hexagonal B4NbZr in No. 191, at the lattice parameters of TiNbB4
functional: PET-OMAD-S (machine-learned potential)
second-order elastic constant C44: 322.8 GPa
VRH Poisson's ratio: 0.192
polycrystalline longitudinal sound velocity: 9.737 km/s
transverse wave speed cT in a polycrystalline solid: 6.014 km/s
Debye temperature ΘD from the average sound velocity: 959.2 K

tetragonal AuNaO in No. 123
functional: SevenNet-l3i5 (machine-learned potential)
second-order elastic constant C44: 16.12 GPa
VRH Poisson's ratio: 0.284
polycrystalline longitudinal sound velocity: 3.295 km/s
transverse wave speed cT in a polycrystalline solid: 1.808 km/s
Debye temperature ΘD from the average sound velocity: 238.0 K

SnSi5 in P3m1
functional: DFT (LDA)
second-order elastic constant C44: 44.86 GPa
VRH Poisson's ratio: 0.263
empirically predicted hardness HV: 6.918 GPa
polycrystalline longitudinal sound velocity: 6.598 km/s
transverse wave speed cT in a polycrystalline solid: 3.743 km/s
Debye temperature ΘD from the average sound velocity: 442.6 K

CuInAl in F-43m
functional: DFT-PBE
second-order elastic constant C44: 36.64 GPa
VRH Poisson's ratio: 0.301
polycrystalline longitudinal sound velocity: 4.438 km/s
transverse wave speed cT in a polycrystalline solid: 2.367 km/s
Debye temperature ΘD from the average sound velocity: 295.7 K

trigonal As2GaIn2Sb in No. 156
functional: PET-MAD-S 1.6 (machine-learned potential)
second-order elastic constant C44: 22.68 GPa
VRH Poisson's ratio: 0.291
empirically predicted hardness HV: 3.809 GPa
polycrystalline longitudinal sound velocity: 3.936 km/s
transverse wave speed cT in a polycrystalline solid: 2.137 km/s
Debye temperature ΘD from the average sound velocity: 232.1 K

tetragonal Ge2PbSi in No. 115
functional: PET-MAD-S 1.6 (machine-learned potential)
second-order elastic constant C44: 34.39 GPa

rhombohedral MgO6Zn5 in No. 146
functional: MACE-MPA-0+D3(BJ) (machine-learned potential)
second-order elastic constant C44: 35.57 GPa

2H-GaSb
functional: DFT-PBE
remark: doubtful
second-order elastic constant C44: 22.81 GPa
VRH Poisson's ratio: 0.254
empirically predicted hardness HV: 4.001 GPa
polycrystalline longitudinal sound velocity: 3.893 km/s
transverse wave speed cT in a polycrystalline solid: 2.235 km/s
Debye temperature ΘD from the average sound velocity: 237.9 K
experimental value: GaSb (F-43m): longitudinal speed of sound 4.3 km/s, transverse speed of sound 2.52 km/s, Debye temperature 265 K; GaSb (sphalerite, F-43m): Poisson's ratio 0.3; GaSb (zincblende, F-43m): Knoop hardness 448 kgf/mm² (300 K)

B2 CoFe in No. 221
functional: DFT (LDA)
second-order elastic constant C44: 155.7 GPa
largest single-site spin moment (m_max): 2.648 Bohr magnetons
experimental value: ordered moment 2.9 μB (for Fe)

hexagonal AlGaIn2Se6 in No. 187
functional: SevenNet-0 (machine-learned potential)
second-order elastic constant C44: 17.94 GPa

trigonal AgCl2Rb in No. 164
functional: PW91
second-order elastic constant C44: 5.59 GPa

tetragonal C2HfTa in No. 123
functional: PET-OMat-S (machine-learned potential)
second-order elastic constant C44: 168.6 GPa
VRH Poisson's ratio: 0.212
polycrystalline longitudinal sound velocity: 6.260 km/s
transverse wave speed cT in a polycrystalline solid: 3.783 km/s
Debye temperature ΘD from the average sound velocity: 546.9 K

hexagonal B2NP in No. 187
functional: DFT (LDA)
second-order elastic constant C44: 10.03 GPa

trigonal Ga2InP3 in No. 156
functional: PET-MAD-S 1.6 (machine-learned potential)
second-order elastic constant C44: 36.79 GPa
VRH Poisson's ratio: 0.260
empirically predicted hardness HV: 6.275 GPa
polycrystalline longitudinal sound velocity: 5.421 km/s
transverse wave speed cT in a polycrystalline solid: 3.087 km/s
Debye temperature ΘD from the average sound velocity: 364.4 K

wurtzite CdO in P63mc
functional: DFT-PBEsol
second-order elastic constant C44: 17.86 GPa
VRH Poisson's ratio: 0.425
polycrystalline longitudinal sound velocity: 4.362 km/s
transverse wave speed cT in a polycrystalline solid: 1.577 km/s
Debye temperature ΘD from the average sound velocity: 210.3 K
experimental value: CdO (cubic, Fm-3m): Debye temperature 415 K

trigonal AlN3W2 in No. 156
functional: PET-OMAD-S (machine-learned potential)
second-order elastic constant C44: 53.00 GPa